GaInPAs in Pm by PET-MAD-S 1.6 (machine-learned potential) => volume 24.2 Å³ per atom
InGa4Sb5 in Imm2 by r2SCAN (remark: doubtful: the gap is so narrow that the bands may be inverted) => electron effective mass 0.02 electron masses